Simulation summary

Crystal, Space group, Method, ΔE_f [eV per atom]
rhombohedral K3Na3Nb8P5O35, "R32, no. 155", SevenNet-l3i5 (machine-learned potential), -2.5